At the LDA level, a (110)-oriented surface of Bi$_{2}$Ba$_{2}$S$_{5}$ [C2/m] (thickness t = 9.7 Å) shows an ionization energy of 4.0 eV.
According to GGA-PBEsol, a (100)-oriented surface of ordered PbSe$_{0.4}$Te$_{0.6}$ [I4/mmm] (thickness t = 8.9 Å) has an ionization energy of 4.7 eV.